Calculated properties

## amorphous HfO2 with 6.7×10¹⁴ OH/cm², reaction [C3H7O]* + Hf(NMe2)4 → NMe2* + [C3H7O]Hf(NMe2)3 (Hf(NMe2)4 = tetrakis(dimethylamido)hafnium) at a full inhibitor layer of isopropanol (bound by iPrOH + OH* → C3H7O* + H2O; 5.0 per nm²), less one molecule per cell,, 1.19 nm² supercell
r2SCAN+rVV10 results
remark: not checked against measurements; an unconfirmed saddle; one patch of a glass that a learned potential made
E_TS relative to the separated reactants: 2.06 eV
E_TS − E_IS, with the adsorbed state as initial state (IS): 2.79 eV

## bare TiN(100), reaction Ru(acac)2(CO)2 → C12H13O6Ru* + H* (by C-H scission, with the H going to the surface's N; Ru(acac)2(CO)2 = bis(acetylacetonato)dicarbonylruthenium) at a full inhibitor layer of bis(dimethylamino)dimethylsilane (bound by SiMe2(NMe2)2 → SiC4H12N* + C2H6N*; 1.1 per nm²), 1.78 nm² cell
r2SCAN+rVV10 results
remark: not checked against measurements
E_TS relative to the separated reactants: 0.34 eV
E_TS − E_IS, with the adsorbed state as initial state (IS): 1.39 eV
transition-state energy difference between the inhibited and uninhibited surfaces (inhibited − uninhibited, each at its best site): 2.59 eV
adsorbed-product state energy with respect to the isolated reactants: 0.15 eV

## Cu (111), bare, reaction CoCp(CO)2 → C7H4CoO2* + H* (by C-H scission; CoCp(CO)2 = dicarbonyl(cyclopentadienyl)cobalt), 0.88 nm² supercell
rev-vdW-DF2//r2SCAN+rVV10 results
remark: r2SCAN+rVV10 missed its lab check on barriers
E_TS relative to the separated reactants: 0.41 eV

## methylated amorphous SiO2 (a model of SiOCH), with 2.8 Si-CH3 and 1.4 OH per nm², reaction CoCp(CO)2 → Co(C5H5)(CO)* + CO (CoCp(CO)2 = dicarbonyl(cyclopentadienyl)cobalt) at a full inhibitor layer of acetic acid (bound by AcOH + OH* → C2H3O2* + H2O; 0.7 per nm²), 1.45 nm² cell
optB88-vdW//r2SCAN+rVV10 results
remark: not checked against measurements; one patch of a glass that a learned potential made; the slab may have a lower form
E_TS relative to the separated reactants: 1.27 eV
E_TS − E_IS, with the adsorbed state as initial state (IS): 2.20 eV
transition-state energy difference between the inhibited and uninhibited surfaces (inhibited − uninhibited, each at its best site): 0.25 eV
adsorbed-product state energy with respect to the isolated reactants: 1.10 eV
reaction energy including product desorption, relative to the separated reactants: 1.43 eV